DFT results

HSE06 predicts that the (110) facet of AuAgIn (I4mm) (thickness t = 4.5 Å) has a calculated band gap of 0.00 eV. MVS gives the (100) facet of LaRuNAs (P4/nmm) (thickness t = 4.0 Å) a density of states within about 0.2 eV of the Fermi level of 0.623 states/eV per atom. HSE06 predicts that Sb substituting for Hg in Cd3HgS2Te2 (Amm2) (1 in 4) has a calculated widest gap near the Fermi level of 1.289 eV and a calculated gap between filled and empty levels of 0.000 eV. r²SCAN predicts that LiBa3Ta2O9 (P-3m1) has a density of states within about 0.4 eV of the Fermi level of 0.634 states/eV per atom.